First-principles data

Task: estimate the HSE06 on r2SCAN+rVV10 geometries result for Ga-doped rocksalt AlN with 83.3% of the cation sites substituted (zero stress, one Ga40Al8N48 special quasirandom structure (SQS)) (remark: not checked against measurements).
Answer: ΔEv relative to wurtzite (anion alignment) 0.29 eV and conduction band minimum relative to that of the wurtzite phase, anion-aligned -0.93 eV

Task: estimate the ωB97M-V/SMD//B3LYP-D4 result for the third transition state in the aqueous cleavage of the Al-O bond of AlF2(H2O)-OAl(OH)2(H2O) (a cluster model of Al2O3) by H2O2 (keeping its O-O bond) (3 further explicit waters, etchant at 1 mol/L, a path on which the metal first binds the new group; at this point: Al-O breaks).
Answer: Wiberg index of the scissile Al–O bond to the leaving group 0.11, IAO-derived charge of the aluminum center 1.60 e and intrinsic atomic orbital (IAO) charge of the departing oxygen -0.89 e

Q: What does r2SCAN meta-GGA give for 3C-SiC:In (F-43m, 0.926% of C sites, [In] = 4.5×10²⁰ cm⁻³) (periodically doped with neutral impurities, r2SCAN cell parameters from before doping, excluding SOC) (remark: not checked against measurements)?
A: The ΔE on doping of the lowest split CBM level (minority spin) is -0.062 eV, the spectral weight carried by the lowest level split from the bottom of the conduction band, for minority spin is 32 %, the energy shift on doping of the second-lowest component of the split conduction band minimum in the minority-spin channel is 0.048 eV and the spectral weight of the next-to-lowest minority-spin level formed by the splitting of the bottom of the conduction band is 66 %.

Q: What does PBEsol ΔSCF on r2SCAN+rVV10 geometries give for a Pt atom (bonded to 6 C, and to Ru of the surface) of intact adsorbed Pt(MeCp)Me3 on clean Ru(0001) surface (at a coverage of 0.99/nm²) (remark: its lab check passed, but had no case like this; partly dissociated, with a bond stretched by over 18%; its calibration, in a metal, may not carry over; at best metastable, as a reacted form is lower; less sure for a transition metal in a compound)?
A: The Fermi-referenced Pt 4f7/2 XPS binding energy calibrated to a single measured peak is 72.77 eV.

Task: estimate the transition-state theory on r2SCAN+rVV10 result for the reaction PH3(g) → PH2* + H* (dissociative adsorption) at the two atoms of one dimer (bare Ge and bare Ge) on Si0.75Ge0.25 (001) 2x1, clean, fully strained to Si, in-plane strain −1.0% (surface supercell of 2.36 nm²) (remark: this method missed its lab check on barriers; one random arrangement of the alloy; the adsorbed state is at another site).
Answer: base-10 logarithm of the rate constant (s⁻¹) at 400 °C, with the adsorbed state as the initial state 4.8, base-10 logarithm of the rate constant (s⁻¹) at 600 °C, with the adsorbed state as the initial state 6.6, base-10 logarithm of the rate constant (s⁻¹) at 800 °C, with the adsorbed state as the initial state 7.7 and base-10 logarithm of the rate constant (s⁻¹) at 1000 °C, with the adsorbed state as the initial state 8.5

Q: What does r2SCAN meta-GGA give for the (310) surface of Ir (Fm-3m) (15.8 Å slab model cut between planes separated by 0.61 Å, positions optimized in a (1×1) cell, iridium site 2.27 Å deeper than the outermost atom)?
A: The atomic displacement along the outward surface normal from the bulk-truncated position is -0.02 angstrom, the displacement parallel to the surface from the ideal bulk site is 0.04 angstrom, the QTAIM atomic charge is 0.07 e and the nearest-neighbor Ir-Ir distance is 2.577 angstrom.

Task: estimate the CCSD(T)//PBE0-D3(BJ) result for the gas-phase reaction GeCl3(OMe) → GeCl3 + OMe (remark: not checked against measurements).
Answer: bond strength as the dissociation enthalpy at T = 298 K 370.3 kJ mol⁻¹

Task: estimate the HSE06 on r2SCAN geometries result for a Zn atom (bonded to 4 O; 3.61 Å from the defect) (the lower in coupling of 2 such) at interstitial H (charge +1; as a hydroxyl; nearest metals In at 2.6 Å, In at 2.6 Å, Ga at 2.8 Å, Zn at 3.4 Å and In at 3.5 Å) in a-InGaZnO4 (low density, 4.75 g/cc) (remark: such values missed their lab check; a learned potential made the glass).
Answer: C_Q(⁶⁷Zn) -21.9 MHz

Task: estimate the harmonic transition-state theory on optB88-vdW//rev-vdW-DF2 result for SiH3_ads → SiH2_ads + H_ads on silicon-terminated TaSi2(10-12) (remark: the same calculation in rev-vdW-DF2 missed its lab check on barriers).
Answer: log10 of the rate constant of the forward reaction in s⁻¹ at 200 °C 10.0, log10 of the rate constant of the forward reaction in s⁻¹ at 300 °C 10.5, log10 of the rate constant of the forward reaction in s⁻¹ at 400 °C 10.9 and base-10 logarithm of the per-site reverse rate constant in s⁻¹ at 300 °C and unit coverages 8.9

Q: What does r2SCAN+rVV10 give for the reaction O-Hf(MeCp)2(OMe)* + H2O → O-Hf(MeCp)2(OH)* + MeOH (co-reactant's ligand exchange; following O-H* + Hf(MeCp)2Me(OMe) → O-Hf(MeCp)2(OMe)* + CH4; the grafted Hf is bonded to one O of the surface) on α-cristobalite SiO2(101) surface with a single-silanol density of 4.9 nm⁻² (surface supercell of 1.63 nm²) (remark: not checked against measurements)?
A: The E_ads of the unreacted molecule (negative = bound) is -0.76 eV, the reaction energy from separated reactants to separated products is 0.05 eV, the energy of the separated products relative to the separated reactants, at the best site found is -0.07 eV, the ΔE_rxn from the separated reactants to the adsorbed products, prior to desorption is -0.13 eV and the desorption energy of the volatile product is 0.19 eV.

Q: What does scalar-relativistic r2SCAN give for a neutral Tc atom interacting with a neutral Ru atom in vacuum (lowest-energy spin-unrestricted solution found)?
A: The N↑ − N↓ at 0.8 Å separation is 3, the N↑ − N↓ at 0.9 Å separation is 3, the N↑ − N↓ at 1 Å separation is 3, the N↑ − N↓ at 1.1 Å separation is 3, the N↑ − N↓ at 1.2 Å separation is 3 and the N↑ − N↓ at 1.3 Å separation is 3.

Task: estimate the r2SCAN+rVV10 result for a Pca2_1 ZrO2 (001) slab in vacuum (8 cation layers) (polar axis [001], clean surfaces, cell relaxed in plane, unrelaxed areas, surfaces named by the polarization before relaxation) (remark: not checked against measurements; the film left that phase as it relaxed, and what it became depends on the search).
Answer: mean bond distance from O to its 2 nearest-neighbor cations at the surface the polarization points away from 2.01 angstrom, mean QTAIM charge of O coordinated by 2 cations at the negative-polarization surface -1.26 e, mean bond distance from O to its 3 nearest-neighbor cations at the surface the polarization points away from 2.08 angstrom, mean QTAIM charge of O coordinated by 3 cations at the negative-polarization surface -1.31 e, mean bond distance from O to its 4 nearest-neighbor cations at the surface the polarization points away from 2.23 angstrom and mean QTAIM charge of O coordinated by 4 cations at the negative-polarization surface -1.38 e

Task: estimate the HSE06 + a hydrogenic model with r2SCAN's band mass result for B on Cd's site in wurtzite CdSe (P63mc) (remark: spin-orbit coupling matters here, and is left out; this method missed its lab check).
Answer: trap level Et − Ev (+1/0) 1.57 eV and trap depth Ec − Et (+1/0) 0.02 eV

Task: estimate the RPBE result for O at the coincidence boundary between Ru (0001) and TiN (001) (areal solute density 1/1.01 nm⁻², commensurate 16:11 surface cells, θ = 4.3°, ε(TiN) = 3.1%, -0.2%) (remark: the same calculation in r2SCAN missed its lab check; an idealized interface, with no sites tried inside the TiN).
Answer: change in Griffith work of interfacial separation per solute atom (Rice-Wang, negative if embrittling), solute on the TiN fracture surface -2.18 eV

Q: What does PBE0-D3(BJ)//ωB97X-D3(BJ) give for the dissociative (e,2e) reaction of gas-phase SiHFCl leading to neutral SiFCl and the H⁺ ion (remark: not checked against measurements)?
A: The Eth (thermochemical, 0 K) is 15.59 eV.

Task: estimate the r2SCAN+rVV10 result for rutile-structured TiO2 with Ti-site Zr substitution (1 in 8 f.u.) ((110) film coherently strained to IrO2, space group P1) (remark: not checked against measurements; for one orientation of the dopants).
Answer: mean titanium–ligand distance 1.953 angstrom, minimum Ti bond distance d_min 1.855 angstrom, ECN of Ti 5.6, maximum deviation of titanium from its ideal crystallographic position 0.21 angstrom, mean zirconium–ligand distance 2.068 angstrom and minimum Zr bond distance d_min 2.006 angstrom